DFT results

BaMoS3 (P63/mmc) (+1.6% biaxial strain in the (11-20) plane, other dimensions held) was studied in PBEsol, where its magnetic moment per atom equals 0.26 Bohr magnetons per atom.

Hf<sub>3</sub>CN (R3m) was studied in PBEsol, where its D(E) averaged from about 0.2 eV below to about 0.2 eV above E<sub>F</sub> equals 0.612 states/eV per atom, its polarization-averaged intraband plasma energy equals 3.145 eV, its intraband plasma frequency ω<sub>p</sub> (E ∥ ab) equals 3.292 eV, its c-axis Drude plasma frequency equals 2.827 eV, its directionally averaged resistivity–mean free path product equals 14.41 10⁻¹⁶ Ω m² and its ρλ perpendicular to the c-axis equals 13.28 10⁻¹⁶ Ω m².

ordered TlCdCl<sub>1.5</sub>I<sub>1.5</sub> (P-4m2) was studied in HSE06, where its theoretical VBM–CBM gap equals 1.53 eV.

Zr<sub>4</sub>Al<sub>2</sub>CN (P312) was studied in r2SCAN, where its D(E) averaged from about 0.4 eV below to about 0.4 eV above E<sub>F</sub> equals 0.337 states/eV per atom.

Within PBE+D3, ordered CuIn<sub>0.5</sub>Al<sub>0.5</sub>Te<sub>2</sub> (I-4) (remark: without LO-TO splitting) is found to have a highest phonon wavenumber at q = 0 (without LO–TO splitting) of 300 cm-1.

GeSiS4 (I-4) was studied in MACE-MPA-0+D3(BJ) (machine-learned potential), where its volume per atom equals 22.3 Å³/atom.

Within PBE+D3, a two-dimensional crystal of BiSb<sub>5</sub>Te<sub>9</sub> is found to have an E<sub>vac</sub> − E<sub>CBM</sub> of 4.40 eV.

Within PBEsol, In4SbAs3 (P-43m) (remark: doubtful) is found to have a lowest optical phonon frequency at Γ (imaginary shown as negative) of 42.54 cm-1.

Ge5C3 (R3m) (at 2 GPa) was studied in GFN1-xTB (tight binding) (remark: doubtful: it relaxed to a cell whose proportions differ from the given one's by over 8%), where its volume per atom equals 14.7 Å³/atom.

NaScZr<sub>2</sub>O<sub>6</sub> (P4/mmm) was studied in PBEsol (remark: doubtful), where its harmonic average of the effective mass of holes over crystal directions equals 1.292 m₀.

TaVO<sub>5</sub> (I4mm) was studied in r2SCAN, where its formation energy equals -2.56 eV per atom.

InLiO (P4/mmm) was studied in revPBE+D3, where its D(E) averaged from about 0.4 eV below to about 0.4 eV above E<sub>F</sub> equals 0.152 states/eV per atom.